Computed values

We ran r²SCAN on a Ga atom (bonded to 5 O; to 4 O without the defect; 2.79 Å from the defect) at an O vacancy (charge +2; the missing O was bonded to 3 Ga; nearest metals Ga at 1.5 Å, Ga at 2.0 Å, Ga at 2.8 Å, Ga at 3.0 Å and Ga at 3.4 Å) in amorphous Ga-Zn oxide (Ga:Zn = 5:1) (remark: such values missed their lab check; a learned potential made the glass) and found that its C_Q(⁷¹Ga) is -14.1 MHz and its ηQ is 0.58. We ran LAK on r²SCAN geometries on a Ga atom (bonded to 4 O at 1.79 to 1.93 Å) in amorphous Ga-Zn mixed oxide with a molar Ga-to-Zn ratio of 1:1 (defect-free, quenched sample 4) (remark: such values missed their lab check; a learned potential made the glass) and found that its C_Q(⁷¹Ga) is -25.6 MHz. We ran HSE06 on r²SCAN geometries on a Ga atom (bonded to 5 O; 3.59 Å from the defect) at an O vacancy (charge +2; the missing O was bonded to 1 In and 2 Ga; nearest metals Ga at 2.3 Å, Ga at 2.4 Å, In at 2.6 Å, Zn at 2.8 Å and Ga at 3.1 Å) in amorphous 2:3:1 indium-gallium-zinc oxide (remark: such values missed their lab check; a learned potential made the glass; includes a lasting rearrangement of the glass) and found that its C_Q(⁷¹Ga) is -20.2 MHz. When a Ga atom (bonded to 5 O at 1.84 to 2.10 Å) in amorphous Ga2O3 (defect-free, quenched sample 6) is calculated with r²SCAN with semicore states (remark: such values missed their lab check; a learned potential made the glass; the sign means little, as η is near 1), the C_Q(⁷¹Ga) is -17.2 MHz.